Within r2SCAN, Pt4BaSi12 (#204) is found to have an average Bader volume of Ba of 22.3 Å³, an average Bader volume of Pt of 23.7 Å³ and an average Bader volume of Si of 15.2 Å³. Ir5Cr3 (#139) was studied in r2SCAN, where its average Bader volume of Cr equals 9.3 Å³ and its average Bader volume of Ir equals 16.4 Å³. Nb3TeCl7 (#164) was studied in r2SCAN+rVV10, where its average Bader volume of Nb equals 13.5 Å³, its average Bader volume of Te equals 36.2 Å³ and its average Bader volume of Cl equals 25.9 Å³. NbTiC2 (#166) was studied in r2SCAN, where its average Bader volume of Ti equals 7.9 Å³, its average Bader volume of Nb equals 10.6 Å³ and its average Bader volume of C equals 12.1 Å³. Cr13V3 (#38) was studied in r2SCAN, where its average Bader volume of V equals 11.8 Å³ and its average Bader volume of Cr equals 13.2 Å³. Within r2SCAN+rVV10, LiHgPaCl6 (P-31c) is found to have an average Bader volume of Li of 3.6 Å³, an average Bader volume of Hg of 44.8 Å³, an average Bader volume of Pa of 17.6 Å³ and an average Bader volume of Cl of 32.3 Å³. Tl3Sr4Li (#166) was studied in r2SCAN, where its average Bader volume of Li equals 5.4 Å³, its average Bader volume of Sr equals 23.6 Å³ and its average Bader volume of Tl equals 57.7 Å³. TcCsO4 (#62) was studied in r2SCAN, where its average Bader volume of Cs equals 35.1 Å³, its average Bader volume of Tc equals 11.3 Å³ and its average Bader volume of O equals 18.8 Å³.